When the (101) surface of Au5Ag4Ge in P4/mmm (11.4 Å film) is calculated with PBEsol+D3(BJ) (remark: doubtful: it includes the strain energy of another functional's geometry), the surface energy γ is 1.83 J/m2.
When the (110) surface of HfTiGe4 in C2/m (8.9 Å film) is calculated with HSEsol (remark: doubtful: it includes the strain energy of another functional's geometry), the surface energy γ is 1.36 J/m2.